First-principles data

## GeBi2Te4 (R-3m), sheet, 1 layer
rev-vdW-DF2 results
E_vac − E_VBM: 5.37 eV

## WZ AlAs, (112̄0) face, 6.0 Å film
HSE06 results
E_vac − E_VBM: 5.90 eV
expt.: AlAs (F-43m): ionisation energy = 6 eV

## r-BN (R3m), sheet, 4 layers
rVV10 results
remark: doubtful
E_vac − E_VBM: 5.48 eV

## tetragonal zircon BiVO₄, (110) face, 10.3 Å film
PBEsol results
E_vac − E_VBM: 7.65 eV

## WMoSe3Te (Pmn21), sheet, 2 layers
HSE06@PBE results
remark: doubtful
E_vac − E_VBM: 5.39 eV

## WSeTe, neutral vacancy on the Se sublattice in a sheet, 36-atom cell
PBEsol results
remark: doubtful
E_vac − E_VBM: 5.35 eV

## Ge₃SSeTe (Cm), (010) face, 10.0 Å film
HSEsol results
E_vac − E_VBM: 5.35 eV

## Zn₂SSe (R3m), (112̄0) face, 5.8 Å film
PBEsol results
E_vac − E_VBM: 5.82 eV

## Ga₃PAsSb (P3m1), (112̄0) face, 4.1 Å film
LDA results
E_vac − E_VBM: 5.29 eV

## chalcopyrite CuAlS₂, (110) face, 9.4 Å film
PBE results
E_vac − E_VBM: 5.55 eV

## ZnTe, (101̄0)-cut slab, about 11 Å thick, with O for the outermost Te
HSE06@PBE results
E_vac − E_VBM: 5.67 eV

## SiP, neutral Si antisite on the P site (site 1 of 3) in a sheet, 36-atom cell
PBEsol results
remark: doubtful
E_vac − E_VBM: 5.59 eV